First-principles data

compound, symmetry, case, functional, remark, computed band gap [eV]
HfZrO4, Pc, "(010) surface, 5.0 Å film", HSE06@PBE, -, 5.19
ordered Sr0.5Ca0.5O, P-6m2, "(11-20) slab, t_film = 5.1 Å", HSE06+D3(BJ), -, 1.77
Ga2BSbAs2, P3m1, "(11-20) slab, t_film = 3.9 Å", HSEsol, -, 1.95
cubic Na2S, -, -, HSE06@PBE, -, 3.39
Ta2NbGe4Si2, C222, -, DFT (r2SCAN), -, 0.00
2H-Ge, -, "(10-10) slab, H-passivated thin film, t = 13.9 Å", hybrid DFT (HSE06), -, 1.15
Nb3V, Pmma, "(100) slab, t_film = 4.8 Å", DFT (r2SCAN), -, 0.00
BiSbSeTe2, -, two-dimensional structure, DFT (PBEsol), -, 0.79
anhydrite (CaSO4), Cmcm, -, PBEsol0, -, 8.73
MoCr2Ge6, C222, -, DFT (PBE), doubtful: the gap is so narrow that the bands may be crossed or inverted, 0.04
TiSiO4, Imm2, -, LAK, -, 4.59
Sn4GeSeTe4, R3m, -, hybrid DFT (HSE06), "doubtful: the step to a band edge, which was taken from another method's bands, may not hold here", 0.57